First-principles data

Compound & Symmetry & Case & expt. & Theory & Remark & Result \\
\hline
MnRuBi$_{4}$ & P2/m & - & - & DFT-PBEsol & not the ground state & lowest ω$_{opt}$(Γ) (< 0 if imaginary) 49.06 cm⁻¹ \\
orthorhombic stannous sulfide & Pnma & +3% biaxial strain in the (001) plane & - & HISS & - & lowest ω$_{opt}$(Γ) (< 0 if imaginary) 35.23 cm⁻¹ \\
Cu$_{2}$Zn$_{3}$O$_{5}$ & R3m & - & - & DFT-PBEsol & - & lowest ω$_{opt}$(Γ) (< 0 if imaginary) 46.30 cm⁻¹ \\
YRh$_{2}$NiB & P4/mmm & -1% uniaxial strain along [100] & - & DFT-r2SCAN & - & lowest ω$_{opt}$(Γ) (< 0 if imaginary) 88.50 cm⁻¹ \\
SnO2 & C2/m & - & SnO2 (P42/mnm): refractive index 2 (mean index); SnO2 (rutile, P42/mnm): electronic permittivity 3.9 & DFT-r2SCAN & - & lowest ω$_{opt}$(Γ) (< 0 if imaginary) 93.17 cm⁻¹; average high-frequency dielectric constant 3.782; long-wavelength refractive index n$_{∞}$ averaged over polarisation directions 1.945 \\
SnSi6C & Pm & -2.25% biaxial strain in the (100) plane & - & GFN1-xTB (tight binding) & - & lowest ω$_{opt}$(Γ) (< 0 if imaginary) -40.81 cm⁻¹ \\
Bi$_{2}$CrAlO$_{6}$ & R3 & - & - & SevenNet-l3i5 (machine-learned potential) & - & lowest ω$_{opt}$(Γ) (< 0 if imaginary) 81.02 cm⁻¹ \\
ZrTe2 & R-3m & +1% biaxial strain in the (0001) plane, other dimensions held & - & DFT (LDA) & - & lowest ω$_{opt}$(Γ) (< 0 if imaginary) 100.9 cm⁻¹ \\